According to DFT (r2SCAN), a (0001)-oriented surface of AuCaP (space group #194) (terminated by a half layer of Ca, with AuP beneath) has a Δz of surface Ca (positive away from the slab center) of -0.41 angstrom.

According to DFT (r2SCAN), a (110)-oriented surface of FNaO4SZn (space group #15) (O-terminated, with NaSO beneath) has a Δz of surface O (positive away from the slab center) of -0.24 angstrom.

According to DFT (r2SCAN), a (111)-oriented surface of Ga2RhRu (space group #225) (terminated by a half layer of Rh, with Ga beneath) has a Δz of surface Rh (positive away from the slab center) of -0.27 angstrom.

According to DFT (r2SCAN), a (101)-oriented surface of lanthanum copper oxysulfide (LaCuOS) (space group #129) (S-terminated, with CuO beneath) has a Δz of surface S (positive away from the slab center) of -0.16 angstrom.

At the DFT (r2SCAN) level, a (110)-oriented surface of Ga2PdTb (space group #63) (terminated by 2 Ga, with Pd beneath) shows a Δz of surface Ga (positive away from the slab center) of -0.17 angstrom.

At the DFT (r2SCAN) level, a (001)-oriented surface of η-AuSn4 (space group #68) (terminated by 2 Sn, with Au beneath) shows a Δz of surface Sn (positive away from the slab center) of -0.16 angstrom.

At the DFT (r2SCAN) level, the (01-12) surface of Cr2(CN2)3 (space group R-3c) (ending in N over C) shows a Δz of surface N (positive away from the slab center) of -0.15 angstrom.

According to r2SCAN+rVV10, a (101)-oriented surface of delta-germanium(IV) sulfide (space group #142) (S-terminated, with Ge, S, S, GeS and S beneath) has a Δz of surface S (positive away from the slab center) of 0.00 angstrom.

According to DFT (r2SCAN), a (100)-oriented surface of GePtY (space group #62) (terminated by a half layer of Y, with Ge beneath) has a Δz of surface Y (positive away from the slab center) of -0.21 angstrom.

At the DFT (r2SCAN) level, the (112) surface of DyPt2Ge2 (space group P4/nmm) (ending in PtGe over Dy2Pt2Ge2) shows a Δz of surface Ge (positive away from the slab center) of 0.01 angstrom and a Δz of surface Pt (positive away from the slab center) of -0.38 angstrom.

According to r2SCAN+rVV10, the (110) surface of AgNTe2 (space group Cmmm) (ending in half a plane of Te over Ag, pattern: 1 of 2 that end so) has a Δz of surface Te (positive away from the slab center) of 0.42 angstrom.

According to DFT (r2SCAN), a (110)-oriented surface of loellingite iron diarsenide (As-terminated, with As and 2 Fe beneath) has a Δz of surface As (positive away from the slab center) of -0.40 angstrom.

According to DFT (r2SCAN), a (100)-oriented surface of cubic perovskite CsF3Hg (space group #221) (terminated by a half layer of CsF, with HgF2 beneath) has a Δz of surface Cs (positive away from the slab center) of -0.19 angstrom and a Δz of surface F (positive away from the slab center) of -0.15 angstrom.

According to DFT (r2SCAN), a (001)-oriented surface of C2ReU (space group #62) (C-terminated, with U beneath) has a Δz of surface C (positive away from the slab center) of -0.24 angstrom.

According to DFT (r2SCAN), a (310)-oriented surface of cadmium indium sulfide (CdIn2S4) (space group #227) (terminated by a half layer of InS2, with S beneath) has a Δz of surface S (positive away from the slab center) of 0.07 angstrom and a Δz of surface In (positive away from the slab center) of -0.50 angstrom.

At the DFT (r2SCAN) level, a (100)-oriented surface of half-Heusler titanium cobalt antimonide (terminated by a half layer of Co, with TiSb beneath) shows a Δz of surface Co (positive away from the slab center) of -0.34 angstrom.